crystal	theory	remark	nearest-neighbour Al–Al spacing (minimum) [Å]	shortest aluminum-nickel distance [Å]	nearest-neighbour Ni–Ni spacing (minimum) [Å]
the Σ31 (7-32)[11-2] symmetric tilt grain boundary in CsCl-type NiAl	r²SCAN	a lower structure may exist	2.73	2.27	2.37